Relaxed structures from a DFT study of B on Si's site next to F on O's site in Si2N2O (Cmc21)

They can include metastable forms, forms that only their symmetry keeps from distorting, and reference structures, such as a clean host or a free molecule. Many lattices were held, and may come from another functional. Learned potentials proposed many of the starting structures, and made any amorphous part.

A supercell with the defect (1 B, 1 F, 64 N, 31 O and 63 Si atoms, charge -1, net moment 1 μB), relaxed in HSE06:
160
Lattice="4.4423 8.2515 -9.7118 -4.4423 -8.2515 -9.7118 -13.327 -2.7505 0" pbc="T T T"
N -1.977 -0.645 -18.694
Si -11.742 -3.522 -17.065
Si -1.563 -0.799 -17.064
Si -10.461 -0.856 -17.031
Si -7.312 -0.829 -17
O -13.305 -3.878 -16.845
O -8.884 -1.153 -16.76
N -11.377 -2.062 -16.237
N -6.392 -2.071 -16.242
N -2.451 -2.062 -16.249
N -6.94 0.678 -16.24
N -1.955 0.68 -16.24
Si -10.469 -4.66 -14.591
Si -7.315 -4.675 -14.568
Si -11.759 -1.924 -14.574
Si -6.009 -1.924 -14.571
Si -2.852 -1.919 -14.588
Si -10.462 0.812 -14.59
Si -7.31 0.827 -14.569
Si -1.578 0.825 -14.58
O -8.892 -4.351 -14.357
O -4.432 -1.609 -14.352
O -8.889 1.132 -14.347
O -0.004 1.145 -14.331
N -10.842 -6.165 -13.82
N -11.38 -3.426 -13.812
N -6.405 -3.422 -13.815
N -2.484 -3.423 -13.817
N -10.838 -0.684 -13.816
N -6.923 -0.675 -13.81
N -1.948 -0.678 -13.809
N -6.402 2.075 -13.805
N -2.49 2.07 -13.811
Si -10.448 -6.321 -12.146
Si -7.294 -6.335 -12.122
Si -11.75 -3.578 -12.14
Si -6.032 -3.577 -12.139
Si -2.875 -3.578 -12.149
Si -10.46 -0.826 -12.144
Si -7.308 -0.825 -12.14
Si -1.574 -0.833 -12.142
Si -6.014 1.921 -12.138
Si -2.862 1.917 -12.143
Si -1.567 4.674 -12.146
Si 1.587 4.683 -12.144
O -8.882 -6.649 -11.92
O -13.324 -3.894 -11.9
O -4.451 -3.856 -11.942
O -8.884 -1.141 -11.914
O -4.438 1.6 -11.906
O 0.008 4.364 -11.916
N -15.277 -7.565 -11.397
N -11.369 -7.563 -11.381
N -10.834 -4.82 -11.38
N -6.98 -4.796 -11.396
N -11.373 -2.072 -11.381
N -6.393 -2.063 -11.381
N -2.486 -2.077 -11.382
N -10.837 0.676 -11.385
N -6.936 0.682 -11.381
N -1.95 0.671 -11.38
N -6.375 3.419 -11.375
N -2.473 3.421 -11.385
N 1.97 6.179 -11.391
F -4.71 -6.007 -10.131
B -15.602 -10.284 -9.743
Si -14.931 -7.486 -9.724
Si -11.766 -7.426 -9.71
Si -5.759 -7.264 -9.714
Si -10.459 -4.675 -9.706
Si -7.314 -4.685 -9.707
Si -2.864 -1.954 -9.712
Si -11.749 -1.926 -9.709
Si -6.016 -1.924 -9.71
Si -10.47 0.832 -9.711
Si -7.315 0.838 -9.712
Si -1.572 0.806 -9.71
Si -5.993 3.589 -9.716
Si -2.841 3.562 -9.712
Si -1.571 6.324 -9.718
Si 1.589 6.365 -9.715
O -13.35 -7.147 -9.475
O -8.894 -4.345 -9.466
O -4.436 -1.622 -9.472
O -8.891 1.133 -9.476
O 0.001 1.13 -9.475
O -4.413 3.86 -9.478
O -0.005 6.63 -9.505
N -15.245 -9.052 -9.017
N -11.378 -8.935 -8.959
N -6.962 -6.179 -8.953
N -2.503 -3.473 -8.959
N -6.412 -3.416 -8.952
N -6.918 -0.662 -8.953
N -1.947 -0.703 -8.954
N -6.42 2.1 -8.952
N -2.477 2.056 -8.951
N -1.94 4.815 -8.955
N 1.944 4.824 -8.963
N -6.811 4.933 -9.004
N -10.857 -6.175 -8.943
N -11.379 -3.43 -8.946
N -10.84 -0.68 -8.95
Si -10.463 -6.321 -7.271
Si -7.317 -6.336 -7.305
Si -11.753 -3.574 -7.273
Si -6.029 -3.582 -7.287
Si -2.879 -3.592 -7.288
Si -10.459 -0.825 -7.278
Si -7.304 -0.818 -7.285
Si -1.578 -0.835 -7.279
Si -6.029 1.948 -7.286
Si -2.869 1.922 -7.281
Si -1.562 4.674 -7.283
Si 1.591 4.691 -7.288
O -8.88 -1.138 -7.053
O -4.451 1.625 -7.06
O -8.896 -6.635 -7.019
O -13.328 -3.883 -7.038
O -4.453 -3.891 -7.035
O 0.013 4.374 -7.037
N -15.279 -7.594 -6.558
N -6.405 3.462 -6.554
N -10.849 -4.816 -6.502
N -6.947 -4.821 -6.525
N -11.366 -2.073 -6.509
N -6.391 -2.065 -6.528
N -2.486 -2.087 -6.529
N -10.837 0.677 -6.519
N -6.936 0.693 -6.529
N -1.968 0.668 -6.521
N -2.481 3.427 -6.529
Si -7.316 -4.676 -4.859
Si -6.005 -1.924 -4.86
Si -2.852 -1.929 -4.851
Si -7.307 0.831 -4.857
Si -10.469 -4.658 -4.826
Si -11.757 -1.925 -4.836
Si -10.465 0.82 -4.844
Si -1.583 0.823 -4.846
O -8.888 -4.358 -4.6
O -4.43 -1.615 -4.622
O -8.885 1.119 -4.612
O -0.005 1.146 -4.632
N -6.394 -3.429 -4.103
N -2.486 -3.444 -4.111
N -10.856 -0.681 -4.068
N -6.909 -0.67 -4.102
N -1.935 -0.688 -4.091
N -2.499 2.073 -4.1
N -11.361 -3.403 -4.039
Si -10.454 -0.829 -2.396
Si -7.293 -0.816 -2.432
Si -1.558 -0.797 -2.399
Si -11.724 -3.542 -2.344
O -13.301 -3.851 -2.169
O -8.866 -1.114 -2.21
N -6.399 -2.076 -1.676
N -1.925 0.695 -1.667
N -11.228 -2.098 -1.506
